{"compound": "ZrTi2Nb", "space_group": "#51", "method": "r2SCAN meta-GGA", "plasma frequency [eV]": 3.36, "rms Fermi velocity [×10⁵ m/s]": 3.00, "resistivity times mean free path [×10⁻¹⁶ Ω m²]": 14.2, "lowest plasma frequency [eV]": 2.52, "highest plasma frequency [eV]": 4.22, "resistivity times mean free path along best axis [×10⁻¹⁶ Ω m²]": 9.29}
{"compound": "La4Sn", "space_group": "Imma", "method": "r2SCAN meta-GGA", "states at Fermi level with spin-orbit coupling [per eV per atom]": 1.17}
{"compound": "ScCrRh2", "space_group": "#123", "method": "r2SCAN meta-GGA", "plasma frequency [eV]": 3.82, "rms Fermi velocity [×10⁵ m/s]": 3.58, "resistivity times mean free path [×10⁻¹⁶ Ω m²]": 13.2, "lowest plasma frequency [eV]": 3.40, "highest plasma frequency [eV]": 4.01, "resistivity times mean free path along best axis [×10⁻¹⁶ Ω m²]": 12.2}
{"compound": "Fr3Am(PO4)2", "space_group": "P-3m1", "method": "HSE06 hybrid DFT", "theoretical least direct gap [eV]": 3.54}